First-principles data

| compound | symmetry | system | functional | remark | result |
|---|---|---|---|---|---|
| rearranged form of amorphous HfO2 with F | - | recoil ejection of HfF from the surface, kick along the outward normal to the group HfF as a whole with ligands that it shared with its neighbours, which has 4 Hf-O, 2 Hf-F and 1 F-Hf bonds to the surface and whose Hf lies 3.49 Å below the highest atom, 1.19 nm² cell at 0 K, one trajectory after a recoil of 26.12 eV | r²SCAN molecular dynamics | a learned potential made the glass | gain in potential energy (at 97.76 fs) 10.21 eV; gain in potential energy (at 117.91 fs) 11.84 eV; gain in potential energy (at 138.57 fs) 12.39 eV; gain in potential energy (at 159.58 fs) 13.53 eV; gain in potential energy (at 180.8 fs) 14.87 eV; gain in potential energy (at 204.5 fs) 16.49 eV |
| α-cristobalite SiO₂(101) terminated by 4.9 non-geminal single silanol groups per nm² | - | reaction O-Co(iPr-amd)* + H2O → O-Co(OH)* + HiPr-amd (co-reactant's ligand exchange; following O-H* + Co(iPr-amd)2 → O-Co(iPr-amd)* + HiPr-amd; the grafted Co is bonded to one O and one OH of the surface; iPr-amd = N,N'-diisopropylacetamidinato), 1.63 nm² surface cell | ωB97M-V//r²SCAN+rVV10 | r2SCAN+rVV10 missed its lab check on barriers; a lower path may exist; the reference surface isn't in its lowest form; the reference surface relaxed to a lower form | activation barrier (from the adsorbed state) 0.30 eV; transition-state energy (relative to the separated reactants) -0.45 eV; reverse barrier (from the adsorbed products) 0.43 eV; overall barrier (largest rise from any state to a later one, desorption included) 1.96 eV |
| reaction Rh(cyclo[CCH2CH2CHCHCH2CH2CH])(Cp)* → Rh(Cp)* + cyclo[CCH2CH2CHCHCH2CH2CH]* on Rh(100) | - | - | harmonic transition-state theory on RPBE//rev-vdW-DF2 | the barrier may be too low, as DFT didn't follow the whole path; the barrier may be far too high, as the path may not begin at the reactant's lowest pose | log10 of the backward rate constant in s⁻¹ (300 °C, per site at unit coverages) 0.3 |
| In-Ga-O in the amorphous phase (In:Ga at. ratio 2:1) | - | In atom (with a share of the trapped electrons; neighbours O at 2.16, 2.21, 2.39 and 2.52 Å; nearest metal In at 3.09 Å; 2.83 Å from the defect) at interstitial H (charge -1; as a hydroxyl; nearest metals In at 2.5 Å, Ga at 2.7 Å, In at 2.8 Å, In at 2.8 Å and Ga at 2.9 Å) | r²SCAN | a learned potential made the glass; it may ionize in a larger cell; metals trap two of the electrons, and in HSE06 such forms are almost never as stable as charge +1; includes a lasting rearrangement of the glass | gain of s electrons in the atom's sphere (relative to the same atom without the defect) 0.27 |
| reaction WCl₅(thf)(g) + e⁻ → WCl₄(thf)(g) + Cl⁻(g) | - | thf: tetrahydrofuran | ωB97M-V//ωB97X-D3(BJ) | not checked against measurements | thermochemical threshold energy at 0 K -0.94 eV |
| gas-phase formation of WO(OH)₄ and HF from WO(OH)₃F and H₂O by protonolysis | - | - | r²SCAN-D4//ωB97X-D3(BJ) | the same calculation in ωB97M-V missed its lab check on transition metals' reaction enthalpies | reaction enthalpy at 298 K 50.0 kJ/mol |
| W(110), with half a layer of O in threefold hollows (2×1), after adsorbing 21.2 F per nm² | - | removal of one surface atom as WO2F2(g), 1.13 nm² cell | RPBE//r²SCAN+rVV10 | not checked against measurements; a rebuilt layer, which a real surface needn't reach; an upper bound | removal energy (at the easiest site found, with any ligands taken from the surface) 1.77 eV |
| Mg3CdTe4 | P-43m | Se on Te's site, an ordered alloy | DD-RSH-CAM | - | only stable charge 0.00 e |
| splitting of surface-bound SiH₃SiHSiH₃ into surface-bound SiH₃SiH and SiH₃ on the Si-terminated (210) face of TiSi (b shortest, a longest) | - | - | harmonic transition-state theory on rev-vdW-DF2 | this method missed its lab check on barriers; an adsorbate has partly split | log10 of the forward rate constant in s⁻¹ (200 °C) 8.1; log10 of the forward rate constant in s⁻¹ (300 °C) 8.9; log10 of the forward rate constant in s⁻¹ (400 °C) 9.5 |
| bond scission in adsorbed CHCHNH₂ yielding CHCHNH* + H* on the Ni/Si termination of NiSi(010) (Miller indices for b < a < c) | - | - | harmonic transition-state theory on r²SCAN+rVV10//rev-vdW-DF2 | the same calculation in rev-vdW-DF2 missed its lab check on barriers | log10 of the forward rate constant in s⁻¹ (200 °C) 8.1; log10 of the forward rate constant in s⁻¹ (300 °C) 9.1; log10 of the forward rate constant in s⁻¹ (400 °C) 9.9; log10 of the backward rate constant in s⁻¹ (300 °C, per site at unit coverages) 2.4 |
| AlN | F-43m | cleavage on the (100) plane, cut between atomic planes 1.09 Å apart, with N outermost on one side and Al on the other | HSE06 on r²SCAN geometries | not checked against measurements; may be of another magnetic state; may depend on the slab's thickness | relaxed work of separation (both faces together, in the 1×1 cell) 11.34 J/m² |
| Hf on Si's site near the interface of monoclinic HfO2(001) on amorphous SiO2 | - | a-SiO₂ side, 0.9 Å from interface 2, site with 4 O nearest neighbors | HISS | one site in one model; the same calculation in HSE06 missed its lab check | effective correlation energy U (charge -1) 0.79 eV |
| In-Ga-O in the amorphous phase (In:Ga at. ratio 1:5) | - | O atom (neighbours Ga at 1.87 Å (which has 4 O), Ga at 1.87 Å (4 O), Ga at 2.27 Å (5 O); 2.55 Å from the defect) at an O vacancy holding one H (charge 0; as H on metal; the missing O was bonded to 3 Ga; nearest metals Ga at 2.1 Å, Ga at 2.3 Å, Ga at 2.5 Å, Ga at 3.2 Å and In at 3.4 Å) | r²SCAN | a learned potential made the glass; this form is never the stable one in HSE06 | net s spin on the atom (in its PAW sphere) 0.009 electrons; net p spin on the atom (in its PAW sphere) 0.061 electrons |
| aqueous-phase scission of the Si-O linkage by H₂F₃⁻ in the Si(CH₃)(OH)₂-OSi(OH)₃ cluster representing an organosilicate low-κ dielectric | - | 3 extra explicit H2O, [etchant] = 1 M, associative pathway | ωB97M-V/SMD//B3LYP-D4 | this method missed its lab check | electronic energy of the product complex relative to the separated reactants -82.2 kJ/mol |
| adsorbate-free Ge(100) reconstructed p(2×2) with buckled dimers | - | reaction SiCl3* → SiCl2* + Cl* (further dissociation; following Si2Cl6 → SiCl3* + SiCl3*; the grafted Si is bonded to one Ge of the surface; SiCl3 = trichlorosilyl), 1.28 nm² surface cell | r²SCAN+rVV10 | not checked against measurements; the saddle may be that of another motion | activation barrier 1.13 eV; reverse barrier 0.97 eV |
| In-Zn-O in the amorphous phase (In:Zn at. ratio 5:1) | - | O atom (neighbours In at 2.17 Å (which has 6 O), In at 2.18 Å (4 O), In at 2.21 Å (6 O), In at 2.25 Å (5 O); 2.41 Å from the defect) at an O vacancy (charge 0; the missing O was bonded to 4 In; nearest metals In at 1.9 Å, In at 1.9 Å, In at 2.3 Å, In at 2.4 Å and In at 3.8 Å), broadened by 1 eV, energy scale aligned to the experimental peak of ZnO | r²SCAN with half a core hole | not checked against measurements; a learned potential made the glass; it may ionize in a larger cell | peak cross-section of the O K-edge absorption (1st of 2 peaks) 1.39 Mb; peak cross-section of the O K-edge absorption (2nd of 2 peaks) 0.88 Mb |
| reaction Ni(iPr-dad)2* → Ni(CH3CH(CH3)NCHCHNC(CH3)CH3)(iPr-dad)* + H* on Al-terminated Ni2Al3(10-11) | - | iPr-dad: 1,4-diisopropyl-1,4-diazabutadiene | rev-vdW-DF2 | this method missed its lab check; a reactant or product has no intact minimum | activation barrier from the adsorbed reactant 1.04 eV; energy of the transition state relative to the gas-phase reactant -1.50 eV |
| Se-doped In₂O₃ (Ia-3, 9.5×10²⁰ cm⁻³, 3.12% of In sites substituted) | - | r2SCAN cell dimensions of the dopant-free crystal, periodic neutral dopants on 6-coordinate sites with O ligands, local point group 1, spin-orbit effects excluded | r²SCAN | not checked against measurements; another form is close in energy, and other methods may prefer it | Fermi level above the conduction band edge (undoped host with as many electrons in jellium) 1.212 eV |
| H/Si(100)-(2×1) at 1 ML coverage (one H on each dimerized Si) | - | band of the wag of BH2 bonded to B (mixed with the wag of H bonded to two B; torsion of BH2 bonded to B; one mode per cell) at the reacting site after the step Si-H* + B2H6 → Si-B2H5* + H2, cell area 1.2 nm² | rev-vdW-DF2 | not checked against measurements; the product may have lower forms | infrared intensity (per cell, field normal to the surface) 1.0 km/mol |
| elementary step N₂O* → NO* + N* on the Ir(111) surface precovered by 2.5 Me-amd nm⁻² | - | 1.61 nm² cell, Me-amd: N,N'-dimethylacetamidinate | rev-vdW-DF2 | the barrier may be too high, as the path starts above the reactants' lowest state | N-N distance in the transition state (breaking bond) 1.64 Å; magnitude of the transition state's imaginary frequency (rigid slab) 290 cm-1; net Bader charge on the adsorbate in the transition state -1.16 e; zero-point correction to the forward barrier -0.05 eV |
| rutile titanium dioxide | - | Re_{Ti} center, total spin moment of 0 μB in the +3 charge state and 1 μB in the +2 charge state | r²SCAN | depends on the cell's size; the host also self-traps holes; such barriers missed their lab check, and real ones can be far lower | classical capture barrier from the configuration-coordinate curves (hole capture at charge +2) 0.07 eV |
| hydroxylated bixbyite In₂O₃(111) with 3.4×10¹⁴ cm⁻² bridging OH groups | - | reaction O-H* + O-In(NMe2)2* → (O)2In(NMe2)* + HNMe2 (later ligand exchange; following O-H* + In(NMe2)3 → O-In(NMe2)2* + HNMe2; the grafted In is bonded to two O of the surface), 1.78 nm² surface cell | r²SCAN+rVV10 | - | H-N distance at the transition state (a bond that the reaction forms) 1.30 Å; O-H distance at the transition state (a bond that the reaction breaks) 1.22 Å; In-N distance at the transition state (a bond that the reaction breaks) 2.15 Å; lower bound on the transition state's imaginary frequency 758 cm-1 |
| cubic diamond (carbon) | - | As_{C}-N_{C} associate, charge state +1, total spin 1/2, point group approx. Cs | PBEsol on HSE06 geometries | - | net spin on all the As atoms 0.01 electrons; net spin on all the C atoms 0.82 electrons; net spin on all the N atoms 0.17 electrons |
| reaction Al(Me-amd)I2* → Al(Me-amd)I* + I* on Al-terminated NiAl(100) | - | Me-amd: N,N'-dimethylacetamidinate | r²SCAN+rVV10//rev-vdW-DF2 | this method puts whole depositions too far uphill; a bond is so stretched that an adsorbate may be little more than its pieces | reaction energy (each species adsorbed separately) -0.39 eV |